{"formula": "BaLa3Al2", "sg": "Pmc2_1, no. 26", "xc": "r²SCAN", "states at the Fermi level [per eV per atom]": 0.90}
{"formula": "LiAg5Br8", "sg": "I-4, no. 82", "xc": "r2SCAN+rVV10", "states at the Fermi level [per eV per atom]": 0.60}
{"formula": "ScMn2GeC", "sg": "Cmcm", "xc": "r²SCAN", "states at the Fermi level [per eV per atom]": 0.36}
{"formula": "Y2NiIr3P4", "sg": "P-4m2, no. 115", "xc": "r²SCAN", "states at the Fermi level [per eV per atom]": 0.42}
{"formula": "CaNi3Ge2", "sg": "P63/mmc", "xc": "r²SCAN", "states at the Fermi level [per eV per atom]": 0.45}
{"formula": "Sc2Co4GaGe3", "sg": "P-4m2", "xc": "r²SCAN", "states at the Fermi level [per eV per atom]": 0.80}
{"formula": "Y8NiAl3", "sg": "P6_3mc, no. 186", "xc": "r²SCAN", "states at the Fermi level [per eV per atom]": 0.63}
{"formula": "VNi3Al2", "sg": "P4/mmm, no. 123", "xc": "r²SCAN", "states at the Fermi level [per eV per atom]": 0.51}
{"formula": "Y6BiSb2Se3", "sg": "C2/m", "xc": "r2SCAN+rVV10", "states at the Fermi level [per eV per atom]": 0.39}
{"formula": "Hf3Ni7As4", "sg": "C2/m, no. 12", "xc": "r²SCAN", "states at the Fermi level [per eV per atom]": 0.44}
{"formula": "La4AgCu6S10", "sg": "P-1, no. 2", "xc": "r²SCAN", "states at the Fermi level [per eV per atom]": 0.44}
{"formula": "Sb4Te3", "sg": "R-3m, no. 166", "xc": "r2SCAN+rVV10", "states at the Fermi level [per eV per atom]": 0.030}
{"formula": "MgCu8", "sg": "I4/mmm, no. 139", "xc": "r²SCAN", "states at the Fermi level [per eV per atom]": 0.28}
{"formula": "C14 Laves phase KNa2", "xc": "r²SCAN", "states at the Fermi level [per eV per atom]": 0.56}
{"formula": "Co2PdPt3", "sg": "P4/mmm, no. 123", "xc": "r²SCAN", "states at the Fermi level [per eV per atom]": 0.77}
{"formula": "V5Ru4Rh", "sg": "P4/mmm, no. 123", "xc": "r²SCAN", "states at the Fermi level [per eV per atom]": 0.96}
{"formula": "SrPd6Ag6", "sg": "Immm, no. 71", "xc": "r²SCAN", "states at the Fermi level [per eV per atom]": 0.33}
{"formula": "Ba5Mg4Ag4", "sg": "I4/m, no. 87", "xc": "r²SCAN", "states at the Fermi level [per eV per atom]": 0.78}
{"formula": "MoNiPd4", "sg": "P2/m", "xc": "r²SCAN", "states at the Fermi level [per eV per atom]": 0.83}
{"formula": "Mo2Rh", "sg": "I4/mmm, no. 139", "xc": "r²SCAN", "states at the Fermi level [per eV per atom]": 0.42}
{"formula": "Pr2BiO2", "sg": "I4/mmm, no. 139", "xc": "r²SCAN", "states at the Fermi level [per eV per atom]": 0.14}
{"formula": "MnCu3", "sg": "P6_3/mmc, no. 194", "xc": "r²SCAN", "states at the Fermi level [per eV per atom]": 0.40}
{"formula": "Ce2Y2CI5", "sg": "C2/m, no. 12", "xc": "r2SCAN+rVV10", "states at the Fermi level [per eV per atom]": 0.39}
{"formula": "Sc2IrGa5", "sg": "I4/mmm", "xc": "r²SCAN", "states at the Fermi level [per eV per atom]": 0.42}